Crystal	Space group	Case	Functional	Remark	Result
(10-10)-oriented 180° domain wall in BeO with the wurtzite structure	-	zigzag inversion domain boundary IDB*	HSE06 on r2SCAN+rVV10 geometries	not checked against measurements; small changes of the gap are unreliable	theoretical E_gap (of a single domain, on the supercell's k-mesh) 9.7 eV; theoretical E_gap (with the walls, on the supercell's k-mesh) 9.6 eV; ΔE_VBM relative to a single domain 0.06 eV; conduction band edge relative to a single domain's -0.02 eV
CoSi	No. 198	F bound to the Si vacancy, 6 Co and 3 Si around F, counting Si vacancy formation relative to pure Si, F supplied by HF with loss of H2	r2SCAN+rVV10 on rescaled r2SCAN geometries	not checked against measurements	energy of solution ΔE_sol (ZPE not included) 5.04 eV; dissolution energy with r2SCAN zero-point correction 4.96 eV
the gas-phase reaction SiCl2(AsH3) → SiCl2 + AsH3	-	-	a collision-limit estimate on PBE0-D3(BJ)	not checked against measurements	common logarithm of an upper bound on the high-pressure-limit rate constant in s⁻¹ at 200 °C 12.9
decomposition of surface-bound RuO4 to surface-bound RuO3 and O on Ru(0001) with 11.8 coadsorbed H atoms per nm²	-	in-plane cell area 1.02 nm²	RPBE//rev-vdW-DF2	the clean surface's value is doubtful	difference in gas-referenced transition-state energy between the covered and clean surfaces (covered − clean) 1.29 eV
D022 TaPd3	I4/mmm	-	r2SCAN with spin–orbit coupling	not checked against measurements	electron-phonon coupling constant λ 0.184; a-axis transport EPC constant 0.190; transport EPC constant λ_tr (c axis) 0.186; logarithmic average phonon frequency ω_log 15.3 meV
4H-SiC	-	W_Si, 4H structure, k site of the Si sublattice, defect charge +2, 1e20 defects per cm³, phonon-carrier scattering excluded	r2SCAN + T-matrix and Boltzmann transport	this method missed its lab check on dopants that give free carriers; the defect's scattering is probably a little low	lattice thermal conductivity perpendicular to the c axis at 300 K 131 W/m-K; phonon thermal conductivity parallel to the c-axis at T = 300 K 115 W/m-K
one excess Sb atom in hydrogenated a-SiN at 20 at.% H	-	q = +2, E_F = E_g/2 above the VBM, average of the lowest-energy sites of all cells	HSE06 on r2SCAN geometries	not checked against measurements; the glass is a bond-switching model; the guest binds to a flaw of the glass in some cells	solution energy relative to an isolated Sb atom 1.23 eV
Cu-site Sn in amorphous Cu50Ta50	-	arithmetic mean over sites	RPBE on r2SCAN geometries	not checked against measurements; a learned potential made the glass; only 1 site gave a value; sites were chosen for an easy hop of the host's atom	solute–vacancy binding energy for an adjacent Cu vacancy (positive = attraction) 0.07 eV; ΔE‡ for the hop into a neighboring Cu vacancy 0.95 eV
the 180° domain wall on (100) in polar orthorhombic (Pca21) HfO2	-	with the tetragonal pattern reversed and the polar layers in register, strained across the polar axis by 0% along a and +3% along b	r2SCAN+rVV10	-	mean bond distance around Hf atoms in the domain interior 2.157 Å; d_mean(Hf) at the domain wall 2.163 Å; d_mean(Hf) at the domain-wall-motion transition state 2.158 Å
cubic GaP	-	Na_Ga, N_defect = 1e20 cm^-3, charge state -2, free-carrier scattering omitted	r2SCAN + T-matrix and Boltzmann transport	this method missed its lab check on dopants that give free carriers; the defect's scattering is probably a little low	relative lowering of the 300 K lattice thermal conductivity 67 %; 300 K thermal resistivity rise due to defects 20 m K/kW
amorphous In-Ga oxide (In:Ga = 1:1)	-	O atom (bonded to 2 In and 1 Ga; 3.12 Å from the defect) at interstitial H (charge -1; as H on metal; nearest metals Ga at 1.6 Å, Ga at 2.0 Å, Ga at 2.8 Å, In at 3.2 Å and In at 3.2 Å)	DFT (r2SCAN)	such values missed their lab check; a learned potential made the glass; usually not the lowest form at this charge	nuclear quadrupole coupling constant C_Q of ¹⁷O 6.02 MHz; EFG asymmetry parameter η 0.85
low-density amorphous SiO2	-	one H2O molecule, at the minimum-energy site of one simulation cell, centre 2.99 Å from the closest atom of the guest-free glass, closest contact H···O = 2.39 Å	r2SCAN on r2SCAN+rVV10 geometries	not checked against measurements; the glass is a bond-switching model	gas insertion energy E_ins (w.r.t. the free gas, negative for binding) -0.38 eV
removal of one chlorine atom from an isolated GeClBr2 molecule to leave GeBr2	-	-	r2SCAN-D4//ωB97X-D3(BJ)	not checked against measurements	bond dissociation energy D_0 2.21 eV
Ge(110) covered with hydrogen except at the reacting site	-	loss peak (mostly the Ge-H stretch of GeH bonded to three Ge) in the infrared difference spectrum (after less before, reacting groups only, field normal to the surface, 20 cm-1 line width) of the step SiH2Cl2(g) → SiHCl2* + H* (at two bonded surface atoms (bare Ge and bare Ge)), in-plane cell area of 1.4 nm²	r2SCAN+rVV10	not checked against measurements; this method's intensities are noisy on Si and Ge, and weak ones by twofold or more; the product may have lower forms	IR intensity loss per cell (equivalent single line of the same peak height) 12 km/mol
F-covered diamond(100) at 23.7 F atoms/nm², starting from the clean (2×1) symmetric-dimer surface	-	removal of one surface atom as CF2(g), surface area of 1.01 nm² per cell	RPBE//r2SCAN+rVV10	not checked against measurements; a rebuilt layer, which a real surface needn't reach; an upper bound; r2SCAN+rVV10's magnetism here may be an artefact	ΔE_rem (minimum over sites found, any ligands supplied by the surface) 2.00 eV
C substituting for Si at the coincidence interface of C54 TiSi2(001) with Si-terminated 3C-SiC(111)	-	one solute in every 0.59 nm², 3:7 surface cells coincident, 10.7° twist, SiC lattice strained by 1.6% and 1%, axes ordered from a (shortest) to c (longest)	DFT (r2SCAN)	this method missed its lab check; an idealized interface, with no sites tried inside the SiC	free-surface minus interface segregation energy per solute atom (Rice-Wang, negative = embrittling), with the solute on the TiSi2 fracture surface -0.23 eV; shift in the work of separation per unit interface area due to segregation, for cleavage leaving the solute on TiSi2 -0.06 J/m2
reaction BH(NH3)(g) + e⁻ → BH⁺(g) + NH3(g) + 2e⁻	-	-	B2GP-PLYP-D3(BJ)//ωB97X-D3(BJ)	not checked against measurements; a ground state's spin is unsure	thermodynamic threshold (T = 0 K) 10.17 eV
the hcp Ru(0001) / D513 Ni2Al3(11-20) junction	-	listed from the bottom up, matched at 11:2 surface cells, strained by up to 2.3%, each crystal's close-packed rows turned from the last one's by 2°	DFT (r2SCAN)	an idealized interface	interlayer spacing between the lower Ru and the upper Ni2Al3 2.17 Å; shortest Ru-Al distance between the lower Ru and the upper Ni2Al3 2.52 Å; shortest Ru-Ni distance between the lower Ru and the upper Ni2Al3 2.49 Å
uncovered W(110) compared with a SiOCH surrogate, methylated amorphous SiO2 carrying 2.8 Si-bound CH3 and 1.4 OH per nm²	-	initial uptake of tetrakis(dimethylamido)hafnium after the inhibitor aniline (100 Pa; a full layer wherever it stays), precursor gas at 10 Pa	transition-state theory on rev-vdW-DF2//r2SCAN+rVV10 (no better than guessing on published processes)	this method missed its lab check on sticking probabilities; first steps on ideal surfaces, not a film's selectivity; one patch of a glass that a learned potential made; the slab may have a lower form; this approach missed its lab check on selectivity; uptake on SiOCH is rough; uptake on W(110) is rough	log10 of the ratio of the uptake rate on W(110) to that on SiOCH at 150 °C -6.3; log10 of the ratio of the uptake rate on W(110) to that on SiOCH at 250 °C -7.1; log10 of the ratio of the uptake rate on W(110) to that on SiOCH at 350 °C -7.7
Cl on O's site in a stack of amorphous HfO2 between Ru(0001) electrodes	-	1.9 Å from the electrode's outer plane at interface 1, at a site bonded to 3 Hf + 1 Ru, 10.5×10¹³ per cm²	DFT-PBEsol	one site in one model; includes another atom's leaving its site; includes a wider rearrangement of the stack; not checked against measurements	defect formation energy at the electrode Fermi level, referenced to Cl2 and O2 molecules 2.34 eV
MoBr2 adsorbed on Mo(110)	-	-	r2SCAN+rVV10//rev-vdW-DF2	the same calculation in rev-vdW-DF2 missed its lab check	E_form (ref. Mo(s), HBr(g), H2(g)) -3.44 eV
GeH2(AsH3)⁺ → H⁺ + GeH(AsH3) in the gas phase	-	-	ωB97M-V//ωB97X-D3(BJ)	not checked against measurements	0 K dissociation energy 8.74 eV
Al-doped antipolar orthorhombic Pbca Hf0.5Zr0.5O2 with 6.25% Al on the cation sites and 1.56% charge-compensating O vacancies on the O sites	-	ε_xx = ε_yy = +3% referred to the polar phase's (111) plane, this phase's own lowest-energy orientation, one SQS realization, Hf15Zr15Al2O63	r2SCAN+rVV10	-	O effective coordination number 3.3; average first-shell bond length of O 2.131 Å
aqueous conversion of [Te(C6H5O7)(OH)4]⁻ (octahedral, singlet, ligand bound by 1 alcohol O and 1 carboxyl O, protonated at carboxyl O) to [TeO(C6H6O7)(OH)3]⁻ (octahedral, singlet, ligand bound by 1 alcohol O and 1 carboxyl O, protonated at carboxyl O ×2)	-	balanced by liquid water; ligand, in any protonation state: citrate	r2SCAN-D4/SMD//B3LYP-D4 with no outer waters	not checked against measurements	change in standard Gibbs free energy at 25 °C 4.2 kJ/mol
gaseous BBrI2	-	name: bromodiiodoborane	ωB97M-V//ωB97X-D3(BJ)	-	I 5p AO contribution to the ionized MO (vertical ionization) 95 %; Br 4p AO contribution to the ionized MO (vertical ionization) 5 %; root-mean-square radius of the orbital emptied on vertical ionisation 2.4 Å
CH3CHC* ⟶ CH2CHC* + H* at the Al-terminated (110) facet of γ-phase TiAl	-	-	r2SCAN+rVV10//rev-vdW-DF2	the same calculation in rev-vdW-DF2 missed its lab check; the slab's lower magnetic state isn't used	forward barrier E_a,fwd, referenced to the adsorbed reactant 1.25 eV
bare W(100)	-	one impact of a neutral 8 eV He atom, incident along the normal, on a line that passes 1.45 Å from W at the top and 1.70 Å from W at the top, slab at 0 K	r2SCAN molecular dynamics	not checked against measurements; one trajectory, not a mean	E_kin(reflected He) 7.28 eV; E_f/E_i of the scattered He 91.0 %; θ_f (scattered He, from normal) 26 degrees; deflection angle of the reflected He from its incoming direction 154 degrees
B-O cleavage by aqueous HF2⁻ etchant in a B(OH)2-OSi(OH)3 cluster model of BSG (borosilicate glass)	-	1 M etchant, 3 more waters treated explicitly, associative channel	LC-ωPBE-D3(BJ)/SMD//B3LYP-D4	this method missed its lab check; a lower path may exist	largest free energy barrier at 25 °C measured from the reactants or any preceding minimum 42.3 kJ/mol; lg(k/s⁻¹) per bond from Eyring theory at 25 °C and c(etchant) = 1 mol/L 5.4
subsurface interstitial B under the Si-terminated tetragonal MoSi2(112) surface	-	1.2 B atoms/nm², most stable site up to 2.15 Å deep	r2SCAN+rVV10 on rescaled rev-vdW-DF2 geometries	the same calculation in rev-vdW-DF2 missed its lab check on pure metals	E_abs = E(host + B) − E(host) − [E(BH3, gas) − 3/2 E(H2, gas)] -0.45 eV; energy referenced to boron adsorbed on the surface -0.62 eV
AlRh	No. 221	off-center substitutional C at the Al site	PBEsol + defect scattering theory	not checked against measurements; it's magnetic in only some functionals	residual resistivity increase per at.% of defects, dilute limit 31.8 μΩ cm per at.%
LaGaO3 with the perovskite structure	-	relaxed to zero stress, Pnma symmetry, referred to the pseudocubic cell with a ≤ b ≤ c	r2SCAN+rVV10	not checked against measurements	mean angle subtended at a shared anion by adjacent octahedral cations 159.1 degrees; largest deviation of α, β or γ from 90° 0.3 degrees
amorphous InGaZnO4 with 6.9 OH per nm²	-	surface Ga atom (bonded to 4 O, and to S of the adsorbate; 2.4 Å below the adsorbate-free surface's top heavy atom) beside intact adsorbed EtSH, coverage 0.86 per nm²	r2SCAN on r2SCAN+rVV10 geometries	one small patch, and a learned potential made the glass; the surface is metastable, as it has a lower form	ground-state Bader charge of Ga 1.87 e; net Bader charge of the core-ionized gallium atom, core-hole charge included 2.21 e